Simulation summary

Task: estimate the r²SCAN result for rhombohedral Al$_2$Ga$_5$As$_4$Sb$_3$ (space group R3m, rhombohedral) (biaxial ε$_∥$ = -1.5%, (10$\bar{1}$0) plane).
Answer: calculated energy gap 0.00 eV

Q: What does r²SCAN+rVV10 give for chalcopyrite NaPN$_2$ (space group I$\bar{4}$2d, tetragonal)?
A: The calculated energy gap is 5.28 eV.

Task: estimate the HSEsol result for RbScO2 (space group I-42d) (on the lattice of RbAlO2).
Answer: calculated energy gap 5.90 eV

Task: estimate the HISS result for orthorhombic Sr-Ag-Zn-Al compound SrAgZn$_2$Al (space group Imm2, orthorhombic).
Answer: calculated energy gap 0.00 eV

Task: estimate the OFR2 result for cubic RhAsSe (space group P2$_1$3, cubic) (at 10 GPa).
Answer: calculated energy gap 1.14 eV

Task: estimate the HISS+SOC result for monoclinic SrW$_2$O$_6$ (strontium tungsten oxide) (space group C2/m, monoclinic) (biaxial ε$_∥$ = -1%, (001) plane).
Answer: calculated energy gap 3.06 eV

Task: estimate the HSE06 result for cubic YPdAs (yttrium palladium arsenide) (space group F$\bar{4}$3m, cubic) (lattice parameters set to YPdSb values).
Answer: calculated energy gap 0.21 eV

Q: What does r²SCAN-L give for NbW3CN3 (space group Pmm2)?
A: The calculated energy gap is 0.00 eV.

Q: What does HISS give for orthorhombic Zr$_3$Ge$_3$Ta$_2$C$_2$ (space group Fmmm, orthorhombic)?
A: The calculated energy gap is 0.00 eV.

Q: What does HSE06 give for Zr2NiSi (space group P21/m)?
A: The calculated energy gap is 0.00 eV.

Q: What does GLLB-SC give for KAs4O6I (space group P6/mmm)?
A: The calculated energy gap is 4.23 eV.

Task: estimate the HSE06 result for rhombohedral ScAlN$_2$ (scandium aluminum nitride) (space group R3m, rhombohedral).
Answer: calculated energy gap 3.94 eV